Q: What does DD-PBE0 on HSE06 geometries give for the In-vacancy pair (In_Ga–V_Ga) in GaN (charge state -1, S = 1, approximately Cs symmetry)?
A: The integrated spin density summed over all Ga sites is -0.02 electrons, the integrated spin density summed over all In sites is 0.00 electrons and the integrated spin density summed over all N sites is 2.02 electrons.